First-principles data

We ran DFT-PBE on ordered Si1.5Ge0.5C(100) (I-4m2, tetragonal) (d_slab = 6.5 Å) and found that its workfunction is 4.6 eV.
When In4NP3(11-20) (R3m, rhombohedral) (d_slab = 8.1 Å) is calculated with DFT (r2SCAN), the CBM depth below vacuum is 4.5 eV.
When VWO4(100) (Cmmm, orthorhombic) (d_slab = 10.0 Å) is calculated with DFT-PBE, the workfunction is 4.6 eV.
When a neutral tantalum-on-tungsten antisite in WTaC (P3m1, trigonal) (supercell size: 27 atoms) is calculated with DFT-PBEsol, the average outward breathing displacement of the defect's nearest neighbours is 0.006 Å and the max. displacement of host atoms is 0.015 Å.
We ran optB88-vdW on the neutral hafnium vacancy in PtHfSi (F-43m, cubic) (supercell size: 24 atoms, reference: pure elements) and found that its formation energy is 4.9 eV.
We ran DFT-PBE on the (101) surface of α-cristobalite-like CO2 (P41212) (9.9 Å film) and found that its mean nearest-neighbor separation is 1.308 Å, its film thickness measured between the outermost atomic centers is 9.693 Å and its minimum distance between any two atoms is 1.177 Å.
We ran PBE0@PBE on a nanosheet of CaH2O2 (P-3m1, trigonal) (3-layer-thick film) and found that its theoretical smallest valence-to-conduction band gap at the same k-point is 6.065 eV.
We ran DFT-PBE on an iron substitutional on molybdenum in MoHfSi2C4 (P3m1, trigonal) (sublattice concentration 1/4) and found that its lattice constant a is 3.234 Å, its c-axis lattice parameter is 10.82 Å, its average distance from the dopant site to its 4 nearest neighbors is 1.859 Å and its volume change per atom is -1.842 %.
Measurements on KO4Cl (Pnma) find a band gap of 6.0 eV (approximate value). When orthorhombic KO4Cl is calculated with PBE0@PBE, the theoretical E_gap is 8.4 eV.
When MgZnCl4 (C2/m) is calculated with SevenNet-0+D3(BJ) (machine-learned potential) (remark: without LO-TO splitting), the ω_max(Γ) is 277 cm^-1.
We ran HSE06@PBE on the (110) surface of K2Se3 (Cmc21) (12.0 Å film) and found that its CBM depth below vacuum is 3.1 eV.
When TaGeSi(0001) (P3_212, trigonal) (d_slab = 13.4 Å) is calculated with DFT (r2SCAN) (remark: doubtful: it includes the strain energy of another functional's geometry), the specific surface energy is 2.2 J m⁻².
When an aluminum substitutional on tin (site 1 of 3) in ordered Sn0.5Si0.5C (P3m1, trigonal) (sublattice concentration 1/9) is calculated with DFT (LDA) (remark: doubtful: it includes the strain energy of another functional's geometry), the substitution energy E_sub is -1.4 eV.
We ran PW91 on the (001) surface of MgCuO2 (I41/amd) (9.1 Å film) and found that its theoretical E_gap is 0.0 eV.
When a neutral platinum-on-scandium antisite in Pt4ScCa (F-43m, cubic) (supercell size: 24 atoms) is calculated with DFT (r2SCAN), the average outward breathing displacement of the defect's nearest neighbours is -0.017 Å and the max. displacement of host atoms is 0.209 Å.
When a neutral O vacancy (site 2 of 3) in PdNb2O3S3 (Cm) (27-atom cell, from the pure elements) is calculated with MACE-MPA-0 (machine-learned potential) (remark: doubtful: it includes the strain energy of another functional's geometry), the formation energy is 2.1 eV.